{"formula": "individual Cu ad-atom on Cu(111) whose topmost layer has one in four atoms replaced by Al", "xc": "transition-state theory on r²SCAN+rVV10", "remark": "not checked against measurements; the added element's arrangement is assumed", "rate per path of hopping in the easiest direction (25 °C) [s⁻¹]": 1.1e+09, "rate per path of hopping in the easiest direction (100 °C) [s⁻¹]": 5e+09, "rate per path of hopping in the easiest direction (250 °C) [s⁻¹]": 2.8e+10, "rate per path of hopping in the easiest direction (400 °C) [s⁻¹]": 7.1e+10}